Computed values

Compound, Functional, Remark, "200 °C forward rate constant, log10(k/s⁻¹)", "300 °C forward rate constant, log10(k/s⁻¹)", "400 °C forward rate constant, log10(k/s⁻¹)", Base-10 logarithm of the per-site reverse rate constant in s⁻¹ at 300 °C and unit coverages
bond scission of adsorbed CH2CH that gives CH2* and CH* on the Si-terminated (111) surface of NiSi2, harmonic transition-state theory on r²SCAN+rVV10//rev-vdW-DF2, the same calculation in rev-vdW-DF2 missed its lab check on barriers, -10.1, -6.3, -3.5, 4.5